DFT results

alpha-quartz SiO$_2$ (P3$_2$21, no. 154), S–vacancy defect pair ($\mathrm{S_{O}}$–$\mathrm{V_{Si}}$), charge 0, C1 symmetry, local vibrational mode: the highest of 2, mostly of atoms other than the defect's S, in a phonon gap | PBEsol at r2SCAN's lattice (remark: its lab check passed, but had no case like this; the defect's name may not fit its relaxed structure) | harmonic vibrational wavenumber 953 1/cm